[PBEsol] (111)-oriented cubic IrBa2O6 surface in Fm-3m, 14.0 Å thick: calculated energy gap = 0.0 eV
[PBEsol] (010)-oriented monoclinic BiIn4 surface in C2/m, 9.4 Å thick: calculated energy gap = 0.0 eV
[LDA] (110)-oriented cubic ZnNiY2 surface in Fm-3m, 4.8 Å thick: calculated energy gap = 0.0 eV
[HSEsol] trigonal Pd2Co3Fe in P-3m1: calculated energy gap = 0.0 eV